First-principles data

Crystal, Space group, Case, Theory, Remark, "Q_Bader(K), q = 0 [e]"
Ga7AlAs8, F-43m, "K on Ga's site, an ordered alloy, on the 24g site with 4 As neighbours at a mean 2.46 Å", r2SCAN, this charge state isn't settled, 0.72